Calculated properties

Ta4GeP3 in C2
functional: PBEsol
heat of formation: -0.78 eV per atom